{"compound": "Ir", "space_group": "#225", "system": "unsupported 0.68-nm-thick nanosheet with (110) faces, made, 5 atomic layers, with 9.5 F atoms/nm² adsorbed in an ordered layer on the top face", "method": "r²SCAN", "remark": "magnetic here, unlike the bulk, perhaps spuriously; functionals differ widely on its moments", "largest atomic magnetic moment [μB]": 0.58, "lowest atomic magnetic moment (negative if opposed to the largest) [μB]": 0.01, "net sum of the atomic magnetic moments (per 6-atom cell) [μB]": 1.05}
{"compound": "GaN", "system": "potassium replacing gallium, charge -2, no free-carrier scattering, 1e20 defects/cm³, averaged over directions", "method": "PBEsol (partly with r2SCAN force constants) + T-matrix and Boltzmann transport", "remark": "the same calculation in r2SCAN missed its lab check on dopants that give free carriers; the defect's scattering is probably a little low", "reduction of the lattice thermal conductivity at 300 K [%]": 59, "added thermal resistivity at 300 K [m K/kW]": 6.5}
{"compound": "interstitial hydrogen close to the interface of o-Hf0.5Zr0.5O2(100) with amorphous SiO2", "system": "2.8 Å into the amorphous SiO2 from interface 2, bonded to 1 O at charge +1, bonded to 1 Si + 1 Zr at charge -1", "method": "r²SCAN", "remark": "one site in one model; shallow levels aren't counted; its depth differs with its charge", "stable charge with the Fermi level at the VBM of orthorhombic Hf0.5Zr0.5O2 [e]": 1, "stable charge with the Fermi level at the CBM of orthorhombic Hf0.5Zr0.5O2 [e]": -1}
{"compound": "the gas-phase dissociation WCl4(OH) → WCl3(OH) + Cl", "method": "PBE0-D3(BJ)//ωB97X-D3(BJ)", "remark": "not checked against measurements", "bond dissociation energy at 0 K [eV]": 3.21}
{"compound": "Si2H6(a) → SiH3SiH2(a) + H(a) on the Mo(110) surface with a preadsorbed fluorine density of 10.7 atoms/nm²", "system": "1.12 nm² cell", "method": "r2SCAN+rVV10//rev-vdW-DF2", "remark": "the same calculation in rev-vdW-DF2 missed its lab check on clean surfaces' barriers; the layer rearranges into a higher form than its reference, and a lower one may exist; an adsorbed state may be short-lived; it may split as it lands; the layer has a lower arrangement that the search missed", "activation barrier from the adsorbed reactant [eV]": 0.03}
{"compound": "AlTi", "space_group": "#123", "system": "interstitial sulfur, most stable site, S next to 4 Ti and 2 Al, S taken from S2 gas", "method": "RPBE on rescaled r2SCAN geometries", "remark": "not checked against measurements; run without spin, though r2SCAN would give the crystal moments", "solution energy (without zero-point energy) [eV]": 0.07, "solution energy (with zero-point energy from r2SCAN) [eV]": 0.13}
{"compound": "a-InGaZnO4 at a low density of 5.53 g/cm³", "system": "Zn atom (neighbours O at 1.97, 1.99 and 2.02 Å; H at 1.63 Å; nearest metal Zn at 2.77 Å; 1.63 Å from the defect) at interstitial H (charge -1; as H on metal; nearest metals Zn at 1.6 Å, Zn at 1.7 Å, In at 2.3 Å, Ga at 3.3 Å and Zn at 3.5 Å)", "method": "r²SCAN", "remark": "such values missed their lab check; a learned potential made the glass; usually not the lowest form at this charge; the sign means little, as η is near 1", "quadrupole coupling C_Q of ⁶⁷Zn [MHz]": 11.1, "field-gradient asymmetry η": 0.98}
{"compound": "NH3 adsorption on clean P4_2/mnm GeO2(110)", "system": "coverage 0.93 per nm², intact", "method": "r2SCAN+rVV10", "remark": "depends on the slab's thickness", "adsorption energy (negative if bound) [eV]": -1.95}
{"compound": "gas-phase reaction Zr(NHMe)4 → ZrH(NHMe)3 + HN=CH2", "method": "r2SCAN-D4//ωB97M-V", "remark": "not checked against measurements; the saddle lies below the separated products", "activation enthalpy at 298 K (one step) [kJ/mol]": 158.4}
{"compound": "polar o-ZrO2 co-doped on the cation sublattice with Y (3.12%) and Nb (3.12%)", "system": "stress-free, one quasi-random Zr30YNbO64 cell, uniform polarization reversal with oxygen crossing the cation planes, through Pbcm", "method": "LDA", "remark": "not checked against measurements", "switching barrier [meV per formula unit]": 129.5, "energy of the reversed state relative to the start, with the dopants left in place [meV per formula unit]": 0.1, "spontaneous polarization (half the charge switched along c) [μC/cm²]": 66.2}
{"compound": "non-crystalline HfO2 confined between the (001) faces of two TaN electrodes", "system": "Ta atom (bonded to 6 N at 2.18 to 2.29 Å and 2 Ta at 2.75 to 2.80 Å; 2.0 Å into the electrode from the electrode's outer plane) in a stack", "method": "r2SCAN ΔSCF", "remark": "atoms' shifts narrowly missed their lab check; one small model of the interface", "difference of the Ta 4f binding energy from that of gaseous TaF5 (the solid's counted from the Fermi level, and the gas's from the vacuum level) [eV]": -12.05, "core-level Ta 4f binding-energy shift (relative to the mean line inside the electrode) [eV]": -0.29}
{"compound": "C on S's site beside a vacancy of S in the same plane in free-standing monolayer 2H-WS2", "method": "HSE06", "remark": "such sites, shapes and spins missed their lab check", "net spin moment (charge +1) [μB]": 1, "distance from the C atom to its nearest neighbour, W (charge +1) [Å]": 1.98, "Bader charge of the C atom (charge +1) [e]": -1.03, "net spin moment (charge 0) [μB]": 0.0, "distance from the C atom to its nearest neighbour, W (charge 0) [Å]": 2.02, "Bader charge of the C atom (charge 0) [e]": -1.03}
{"compound": "gas-phase ion-pair formation e⁻ + SiMe2(SH) → SiMe(SH)⁺ + CH3⁻ + e⁻", "method": "r2SCAN-D4//ωB97X-D3(BJ)", "remark": "not checked against measurements", "thermochemical threshold energy at 0 K [eV]": 10.39}
{"compound": "splitting of the Ge–H bond in Ge(GeH3)(OH)2–H (a cluster mimicking Ge) by molecular water under aqueous conditions", "system": "3 further explicit waters, in pure water, associative path", "method": "ωB97M-V/SMD//B3LYP-D4", "remark": "this method missed its lab check; ωB97M-V's barriers for Ge and SiGe are far above those from measured etch rates", "Gibbs energy barrier at 25 °C (largest rise from the reactants or any minimum reached first) [kJ/mol]": 148.1, "log10 of the Eyring rate per bond in s⁻¹ (25 °C, in pure water)": -13.2}
{"compound": "Si", "system": "substitutional silver, in its lowest form at each charge", "method": "HSE06", "remark": "the spin is unsure; it may have changed its form", "transition level above the valence band top at +1% strain under uniaxial stress along [110] in the most favourable orientation (+1/0) [eV]": 0.231}
{"compound": "net ALD reaction Ta(CH3)3Cl2(g) + 3 Al(CH3)3(g) → Al3Ta(s) + 2 CH3Cl(g) + 5 C2H6(g)", "method": "optB88-vdW//rev-vdW-DF2", "remark": "this method missed its lab check, putting depositions too far uphill", "electronic reaction energy [eV]": -2.14, "reaction free energy with each gas at 1 bar (200 °C) [eV]": -2.22, "reaction free energy with each gas at 1 bar (300 °C) [eV]": -2.32, "reaction free energy with each gas at 1 bar (400 °C) [eV]": -2.39}
{"compound": "the reaction HCl* → Cl* + H* on Rh(111) precovered with 4.0 Cl per nm²", "system": "1.01 nm² cell", "method": "RPBE//rev-vdW-DF2", "remark": "the saddle is mainly another motion than the bond's breaking", "reverse activation barrier from the separately adsorbed products [eV]": 0.87}
{"compound": "vacancy of N beside a vacancy of N in free-standing monolayer h-BN", "method": "rev-vdW-DF2", "remark": "such values missed their lab check", "transition level above valence band (+2/+1) [eV]": -1.75, "transition level relative to the vacuum level (+2/+1) [eV]": -7.72, "transition level above valence band (+1/0) [eV]": 0.05, "transition level relative to the vacuum level (+1/0) [eV]": -5.92, "transition level above valence band (0/-1) [eV]": 3.61, "transition level relative to the vacuum level (0/-1) [eV]": -2.36}
{"compound": "free pair of neutral sodium and platinum atoms", "system": "lowest electronic state found, the interaction energy over the bare nuclei's repulsion", "method": "scalar-relativistic r2SCAN", "remark": "not checked against measurements", "screening function (0.6 Å apart)": 0.0341, "screening function (0.7 Å apart)": 0.0233, "screening function (0.8 Å apart)": 0.0163}
{"compound": "freestanding Hf0.5Zr0.5O2 membrane with (110) faces and 8 cation layers, derived from the monoclinic P21/c polymorph", "system": "Hf and Zr in alternate planes, at -3% biaxial strain, bare", "method": "r2SCAN+rVV10", "remark": "not checked against measurements", "mean bond length of O bound to 2 cations (at the face with the lower vacuum level) [Å]": 1.98, "mean Bader charge of O bound to 2 cations (at the face with the lower vacuum level) [e]": -1.24, "mean bond length of O bound to 3 cations (at the face with the lower vacuum level) [Å]": 2.08, "mean Bader charge of O bound to 3 cations (at the face with the lower vacuum level) [e]": -1.30}
{"compound": "clean Ru(0001) surface", "system": "(2,4-dimethylpentadienyl)(ethylcyclopentadienyl)ruthenium adsorbed on a full inhibitor layer of 3-hexyne (bound by hexyne → C6H9* + ½ H2; 3.2 per nm²), 1.57 nm² cell, gas at 10 Pa", "method": "transition-state theory on r2SCAN+rVV10", "remark": "not checked against measurements; with estimated vibrations", "log10 of the equilibrium fractional coverage by the intact molecule, ignoring reactions (250 °C)": -9.0}
{"compound": "CH3C(CH2)CH3/β-Mo2N(001) (mixed Mo/N termination)", "method": "rev-vdW-DF2", "remark": "this method missed its lab check", "adsorption energy (negative if bound) [eV]": -1.43, "formation energy (against CH4(g) and H2(g)) [eV]": 1.86}
{"compound": "atomic F adsorbed on amorphous SiO2 with 4.1 Si-CH3 per nm²", "system": "coverage 0.69 per nm²", "method": "HSE06-D3//r2SCAN+rVV10", "remark": "not checked against measurements; one small patch, and a learned potential made the glass; at best metastable, as a reacted form is lower in r2SCAN+rVV10", "adsorption energy (negative if bound) [eV]": -1.34, "adsorption energy (against half a free F2 molecule) [eV]": -0.57}
{"compound": "Al3AuLa", "space_group": "#107", "system": "r2SCAN structure", "method": "r²SCAN", "mean Fermi velocity [×10⁵ m/s]": 8.02}
{"compound": "parallel-stacked CdBr2 (top)/InSe (bottom) bilayer in the AbbA BcA configuration", "system": "sites lettered from the bottom, anions in capitals, strained to a common lattice", "method": "r2SCAN+rVV10", "remark": "not checked against measurements", "interlayer spacing between the facing atomic planes [Å]": 3.187, "electrostatic potential step (vacuum above minus below) [mV]": 73.4, "interlayer shear mode of rigid layers [cm-1]": 12.6, "interlayer breathing mode of rigid layers [cm-1]": 24.6, "electron transfer from the lower layer to the upper [×10¹² cm⁻²]": -1.67}
{"compound": "gas-phase electron-impact dissociative ionization SiCl2 + e⁻ → Cl⁺ + SiCl + 2e⁻", "method": "CCSD(T)//ωB97X-D3(BJ)", "remark": "not checked against measurements", "thermochemical threshold energy at 0 K [eV]": 17.31}
{"compound": "an isolated pair of neutral Al and Ar atoms", "system": "lowest electronic state found, relative to the separate atoms", "method": "scalar-relativistic Hartree-Fock", "remark": "not checked against measurements", "interaction energy (0.4 Å apart) [eV]": 1141.7, "interaction energy (0.45 Å apart) [eV]": 831.6, "interaction energy (0.5 Å apart) [eV]": 615.3, "interaction energy (0.6 Å apart) [eV]": 359.1, "interaction energy (0.7 Å apart) [eV]": 227.4, "interaction energy (0.8 Å apart) [eV]": 154.0}
{"compound": "cleavage of the AlF2–H bond in gas-phase AlHF2", "method": "B2GP-PLYP-D3(BJ)//ωB97X-D3(BJ)", "remark": "not checked against measurements", "bond dissociation energy at 0 K [eV]": 3.56}
{"compound": "an isolated pair of neutral In and La atoms", "system": "lowest electronic state found", "method": "scalar-relativistic r2SCAN", "highest occupied orbital energy (0.8 Å apart) [eV]": -3.85, "highest occupied orbital energy (0.9 Å apart) [eV]": -3.05, "highest occupied orbital energy (1 Å apart) [eV]": -3.17, "highest occupied orbital energy (1.1 Å apart) [eV]": -3.49, "highest occupied orbital energy (1.2 Å apart) [eV]": -3.64, "highest occupied orbital energy (1.3 Å apart) [eV]": -3.70}
{"compound": "α-Al2O3(0001)-supported Pt_4 cluster (bare support)", "system": "lowest form found, unreacted with the surface", "method": "PBEsol", "remark": "the same calculation in r2SCAN+rVV10 missed its lab check; the flat form isn't level", "binding energy per atom against isolated adatoms (positive if bound) [eV]": 1.84, "energy to detach one atom as an isolated adatom [eV]": 2.75, "energy per atom relative to the bulk metal [eV]": 2.04, "energy to split into adsorbed clusters of 2 and 2 atoms [eV]": 3.29}
{"compound": "the reaction Cu(acac)2* → Cu(acac)* + acac* on Al-terminated θ-CuAl2(001) precovered with 10.9 O per nm²", "system": "1.83 nm² cell, acac: acetylacetonate", "method": "r2SCAN+rVV10//rev-vdW-DF2", "remark": "the same calculation in rev-vdW-DF2 missed its lab check on clean surfaces' barriers; the surface itself rearranges; a bond is so stretched that an adsorbate may be little more than its pieces; the layer rearranges into a higher form than its reference, and a lower one may exist; an adsorbed state may be short-lived; the layer has a lower arrangement that the search missed; counts from the reactant's rearranged layer; the top may be too high, as its layer is in a higher form than the reactant's; only an estimate, as no saddle converged; further bonds break past the saddle", "reverse activation barrier from the separately adsorbed products [eV]": 1.85}
{"compound": "second transition state in the aqueous oxidation of the Ge-Si bond of GeH-Si at a corner of a ten-atom cage cut from silicon and capped with H, as on a (111) face, with Si elsewhere (a cluster model of SiGe) by H2O2", "system": "3 further explicit waters, etchant at 1 mol/L, multistep oxidation; at this point: Ge-O forms, Ge-Si breaks, O-O breaks and 2 H transfers", "method": "ωB97M-V/SMD//B3LYP-D4", "Ge-Si Wiberg bond order (bond to the leaving group)": 0.56, "intrinsic atomic orbital charge on the central Ge [e]": -0.21, "intrinsic atomic orbital charge on the leaving Si [e]": 0.66, "Ge-O Wiberg bond order (forming bond)": 0.13}